DFT results

| Crystal | System | Functional | Remark | Reaction threshold energy from thermochemistry at 0 K [eV] |
|---|---|---|---|---|
| the gas-phase dissociative ionization e⁻ + Sc(vinyl)Cl2 → ScCl2⁺ + C2H3 + 2 e⁻ | - | B2GP-PLYP-D3(BJ)//ωB97X-D3(BJ) | not checked against measurements | 10.71 |
| gas-phase dissociative electron attachment e⁻ + SnMe(vinyl) → SnMe + C2H3⁻ | - | r2SCAN-D4//ωB97X-D3(BJ) | not checked against measurements | 2.11 |
| the gas-phase dissociative ionization e⁻ + GeHF2Cl → GeHFCl⁺ + F + 2 e⁻ | - | CCSD(T)//ωB97X-D3(BJ) | not checked against measurements | 13.96 |
| the gas-phase dissociative ionization e⁻ + SO2F → SOF⁺ + O + 2 e⁻ | - | B2GP-PLYP-D3(BJ)//ωB97X-D3(BJ) | not checked against measurements | 13.36 |
| gas-phase formation of a rearranged OCH$_{2}$CF$_{3}$⁺ ion via e⁻ + HfCl$_{3}$(OCH$_{2}$CF$_{3}$) → HfCl$_{3}$ + OCH$_{2}$CF$_{3}$⁺ + 2e⁻ | - | ωB97M-V//ωB97X-D3(BJ) | not checked against measurements | 13.16 |
| dissociative electron capture by Ni(O$_{2}$CH) in the gas phase to form Ni⁻ and O$_{2}$CH | - | PBE0-D3(BJ)//ωB97X-D3(BJ) | not checked against measurements | 2.85 |
| gas-phase ion-pair formation e⁻ + Ge(allyl)Me3 → Ge(allyl)Me2⁺ + CH3⁻ + e⁻ | - | PBE0-D3(BJ)//ωB97X-D3(BJ) | not checked against measurements | 9.41 |
| production of OH⁻ plus TiCl$_{3}$ by dissociative attachment of a free electron to vapor-phase TiCl$_{3}$(OH) | - | ωB97M-V//ωB97X-D3(BJ) | not checked against measurements | 2.48 |
| gas-phase ion-pair formation e⁻ + BH(NEt2) → BH⁻ + NEt2⁺ (rearranged) + e⁻ | - | r2SCAN-D4//ωB97X-D3(BJ) | not checked against measurements | 9.62 |
| gas-phase dissociative ionization e⁻ + Si(allyl)F3 → SiF3 + allyl⁺ + 2 e⁻ | - | r2SCAN-D4//ωB97X-D3(BJ) | not checked against measurements | 11.53 |
| gas-phase dissociative ionization e⁻ + Co(MeCp)(CO) → Co(CO) + MeCp⁺ + 2 e⁻ | - | PBE0-D3(BJ)//ωB97X-D3(BJ) | not checked against measurements; a ground state's spin is unsure | 11.67 |
| gas-phase dissociative ionization e⁻ + CHF2CH2 → CH2=CF2 + H⁺ + 2 e⁻ | parent molecule: 2,2-difluoroethyl radical | ωB97M-V//ωB97X-D3(BJ) | not checked against measurements | 14.93 |